{"compound": "Ba2TiSnO6", "space_group": "Fm-3m", "system": "temp. 300 K", "method": "r2SCAN meta-GGA", "phonon frequency below which 50% of the heat is carried for a grain size of 100 nm [cm^-1]": 105, "phonon frequency below which 90% of the heat is carried for a grain size of 100 nm [cm^-1]": 307}